Simulation summary

RPBE-D3(0) on r²SCAN+rVV10 geometries gives the system of one C atom and an unsupported 1H-MoS2 monolayer with one vacant S site in its upper face (remark: barely checked against measurements; a lower site may be missing) a binding energy (at its deepest site, against the free atom, positive if bound) of 6.62 eV.

r²SCAN with half a core hole gives an O atom (neighbours In at 2.09 Å (which has 6 O), In at 2.12 Å (6 O), In at 2.16 Å (6 O), In at 2.26 Å (6 O)) in amorphous In2O3 (defect-free, quenched sample 6, 1 eV broadening, energy scale calibrated to ZnO's measured peak) (remark: not checked against measurements; a learned potential made the glass) a peak cross-section of the O K-edge absorption (1st of 2 peaks) of 1.03 Mb and a peak cross-section of the O K-edge absorption (2nd of 2 peaks) of 1.10 Mb.